DFT results

SnPtO4 (I41md), (110) surface, 11.6 Å film
functional: PBEsol
electron affinity: 6.36 eV

CuBiSeTe (R-3m), sheet, 1 layer
functional: HSE06+D3
electron affinity: 4.43 eV

monoclinic Cu2HfS3 (No. 11), (100)-oriented surface, 18.1 Å thick layer
functional: rev-vdW-DF2
electron affinity: 4.57 eV

PbSbO2I, film, in (110) orientation,, thickness ≈ 11 Å, indices referred to the ordered cell, Br substituted for the outermost I
functional: rMS-RPBEl
electron affinity: 3.15 eV

orthorhombic yttrium orthoferrite, (001)-oriented surface, 7.7 Å thick layer
functional: r²SCAN
remark: doubtful
electron affinity: 3.92 eV

trigonal ordered BaCd0.5Zn0.5OS (No. 156), (11-20)-oriented surface, 6.1 Å thick layer
functional: HSE06
electron affinity: 1.94 eV

orthorhombic Pb3Sn2Se5 (No. 71), (100)-oriented surface, 8.5 Å thick layer
functional: PBEsol
electron affinity: 3.72 eV

ordered HfS0.5Se1.5, nanosheet
functional: HISS
electron affinity: 4.83 eV

monoclinic ordered GaTe0.25Se0.25S0.5 (No. 6), nanosheet, 1L
functional: HISS
remark: doubtful
electron affinity: 3.45 eV

Na3Ba3As2Bi, (10-10) film, about 7 Å thick (on the ordered crystal's own axes), with Sr for the outermost Ba
functional: optB88-vdW
electron affinity: 2.76 eV

rhombohedral platinum diselenide (No. 166), nanosheet, number of layers: 3
functional: HSE06+D3
electron affinity: 4.37 eV

AsP5 (Cm), sheet, 1 layer
functional: sX-LDA
remark: doubtful
electron affinity: 4.17 eV

InNbO3, neutral In-on-Nb antisite in a sheet, 30-atom cell
functional: HSE06
remark: doubtful
electron affinity: 4.97 eV

orthorhombic ordered GaP0.2As0.6Sb0.2 (No. 44), (010)-oriented surface, 4.0 Å thick layer
functional: r²SCAN
electron affinity: 3.74 eV

tetragonal silver orthosilicate (No. 86), (001)-oriented surface, 4.6 Å thick layer
functional: vdW-DF3-opt2
electron affinity: 5.61 eV

cubic KSrRhH6 (No. 216), (110)-oriented surface, 5.4 Å thick layer
functional: PBEsol
electron affinity: 1.50 eV

ZrP2O6F2, Cl substituting for F in a sheet, 1 in 6
functional: PBEsol
remark: doubtful
electron affinity: 3.48 eV

monoclinic sodium cyanamide (No. 12), (100)-oriented surface, 11.8 Å thick layer
functional: HSE06
electron affinity: 1.37 eV

rhombohedral Cs4BeP2 (No. 166), (10-10)-oriented surface, 5.2 Å thick layer
functional: PBEsol
remark: doubtful: two programs disagree under PBEsol
electron affinity: 1.26 eV

rhombohedral Y2PtTe (No. 160), (11-20)-oriented surface, 6.2 Å thick layer
functional: MVS
electron affinity: 3.09 eV

ZnSe (P42/mnm), (101) surface, 10.4 Å film
functional: PBEsol
electron affinity: 3.84 eV
measured: ZnSe (F-43m): electron affinity = 4.09 eV (approximate value)

NaMg2InSe4 (I-42m), (100) surface, 15.6 Å film
functional: r2SCAN+D3(BJ)
electron affinity: 4.05 eV

rhombohedral CsICl6 (No. 166), (11-20)-oriented surface, 10.0 Å thick layer
functional: HSE06
electron affinity: 4.61 eV

tetragonal Rb2NbO3F (No. 107), (100)-oriented surface, 8.0 Å thick layer
functional: LDA
electron affinity: 1.23 eV